DFT results

compound, symmetry, functional, effective LO phonon energy ħω_LO [meV]
Ba2GeS4, Pnma, r2SCAN+rVV10 and r2SCAN, 23
Ge1 O1, "Imm2, no. 44", r2SCAN+rVV10 and r2SCAN, 64
SnTe2Se6, C2/m, r2SCAN+rVV10 and r2SCAN, 20
Cu1 Ho3 S7 Sn1, "P6₃, no. 173", r²SCAN, 32
Hf1 N2 Zn1, "P3m1, no. 156", r²SCAN, 73
CsGaS₂-mC16, -, r2SCAN+rVV10 and r2SCAN, 22
In2 Se4 Zn1, "P4̄2m, no. 111", r2SCAN+rVV10 and r2SCAN, 24
Cu1 Ge1 S7 Y3, "P6₃, no. 173", r²SCAN, 34
CaSn2N2, R-3m, r2SCAN+rVV10 and r2SCAN, 60
Al1 Ga1 S5 Sr2, "Cmc2₁, no. 36", r²SCAN, 32
Ag1 Bi1 K2, "Cmcm, no. 63", r2SCAN+rVV10 and r2SCAN, 13
Ba2GaSbO6, Fm-3m, r²SCAN, 64
Ba2 Hf1 O6 Pd1, "Fm3̄m, no. 225", r²SCAN, 64
Cs1 O6 Se2 Y1, "Pa3̄, no. 205", r²SCAN, 46
BaZrO3, I4/mcm, r²SCAN, 69
Ca3 Ge1 N3, "R3̄, no. 148", r²SCAN, 63